Computed values

Compound, Space group, Case, Functional, Remark, Result
W2P3, C2/m, "(100)-oriented surface, d_slab = 10.4 Å", EV93, -, electronic density of states near the Fermi level (within about 0.2 eV) 0.430 states/eV per atom
Ta3V2Mo3, Immm, "(010)-oriented surface, d_slab = 9.0 Å", r²SCAN, -, electronic density of states near the Fermi level (within about 0.2 eV) 0.878 states/eV per atom
Y2PtTe, R3m, "(11-20) surface, 10.3 Å film", MVS, -, electronic density of states near the Fermi level (within about 0.2 eV) 0.350 states/eV per atom
TiCo2Si, Fm-3m, -, r²SCAN, -, electronic density of states near the Fermi level (within about 0.2 eV) 0.215 states/eV per atom; average electron speed at the Fermi level 4.241 10⁵ m/s; spin polarisation in the vicinity of the Fermi level 100 %; maximum local spin moment 1.163 Bohr magnetons
Hf2TiNbN4, I-4m2, -, BEEF-vdW, -, electronic density of states near the Fermi level (within about 0.2 eV) 0.436 states/eV per atom
BaAuSn, -, "(11-20) thin film, roughly 12 angstroms thick", PBEsol, -, electronic density of states near the Fermi level (within about 0.2 eV) 0.613 states/eV per atom
OsO2Cl2, I4/mmm, "sheet, 3 layers", HSE06+D3(BJ), "doubtful: the run may have ended in a false, metastable or unconverged electronic or spin state", electronic density of states near the Fermi level (within about 0.2 eV) 0.415 states/eV per atom; spin polarisation in the vicinity of the Fermi level -30.41 %
Zn3In, Cmcm, "(010) surface, 12.6 Å film", HSE06, -, electronic density of states near the Fermi level (within about 0.2 eV) 0.265 states/eV per atom
MoReS4, C2/m, "two-dimensional (2D) nanosheet, 2-layer slab", rev-vdW-DF2, -, electronic density of states near the Fermi level (within about 0.2 eV) 0.420 states/eV per atom
RuGeSi, P4/nmm, -, BLYP, -, electronic density of states near the Fermi level (within about 0.2 eV) 0.304 states/eV per atom; Hill shear modulus 61.90 GPa; Young's modulus E in the Hill approximation 156.7 GPa; elastic stiffness c11 181.1 GPa; elastic stiffness c12 94.61 GPa; elastic stiffness c13 50.67 GPa
WRu2Zn, Fm-3m, -, HSE06, -, electronic density of states near the Fermi level (within about 0.2 eV) 0.064 states/eV per atom
Ag3Cu, R-3m, "(11-20)-oriented surface, d_slab = 7.0 Å", r2SCAN+D3(BJ)-ATM, -, electronic density of states near the Fermi level (within about 0.2 eV) 0.255 states/eV per atom
Mn4Al3, -, "(001) thin film, ≈10-Å-thick layer, film plane {100} in the underlying cubic frame", TASK, -, electronic density of states near the Fermi level (within about 0.2 eV) 0.868 states/eV per atom
GaSn2Bi, I-42d, "(110) surface, 6.8 Å film", WC, -, electronic density of states near the Fermi level (within about 0.2 eV) 0.242 states/eV per atom
V4Mo5, I4/mmm, -, PBEsol, -, electronic density of states near the Fermi level (within about 0.2 eV) 0.637 states/eV per atom; Hill shear modulus 97.45 GPa; Young's modulus E in the Hill approximation 258.3 GPa; elastic stiffness c11 438.8 GPa; elastic stiffness c12 150.9 GPa; elastic stiffness c13 148.8 GPa
Sr2Cu, I4/mcm, "(101)-oriented surface, d_slab = 7.7 Å", HSEsol, -, electronic density of states near the Fermi level (within about 0.2 eV) 0.589 states/eV per atom
Ti2RuAu, P4/mmm, "(110)-oriented surface, d_slab = 6.4 Å", HSE06, -, electronic density of states near the Fermi level (within about 0.2 eV) 0.592 states/eV per atom
ScZr5N6, C2/m, "(010)-oriented surface, d_slab = 4.8 Å", LDA, -, electronic density of states near the Fermi level (within about 0.2 eV) 0.629 states/eV per atom
NiSn, P6/mmm, -, r2SCAN+rVV10, -, electronic density of states near the Fermi level (within about 0.2 eV) 0.585 states/eV per atom
Sc3CP, Cmcm, "(110)-oriented surface, d_slab = 10.0 Å", r²SCAN, -, electronic density of states near the Fermi level (within about 0.2 eV) 0.788 states/eV per atom
FeCo6Ga3, P2_1/m, "(010)-oriented surface, d_slab = 6.0 Å", PBEsol, -, electronic density of states near the Fermi level (within about 0.2 eV) 0.980 states/eV per atom; spin polarisation in the vicinity of the Fermi level -50.48 %; maximum local spin moment 2.854 Bohr magnetons
Ti2RhN, R-3m, -, r²SCAN, -, electronic density of states near the Fermi level (within about 0.2 eV) 0.769 states/eV per atom; average electron speed at the Fermi level 3.128 10⁵ m/s
Nb2TiMoC4, I-4m2, "(100)-oriented surface, d_slab = 4.4 Å", PBEsol, doubtful, electronic density of states near the Fermi level (within about 0.2 eV) 0.368 states/eV per atom
Y3Pt2Ni, -, "(110) thin film, t_film ≈ 12 Å, surface ∥ parent {110}_cubic, outermost Pt → Ir", HSE06, -, electronic density of states near the Fermi level (within about 0.2 eV) 0.548 states/eV per atom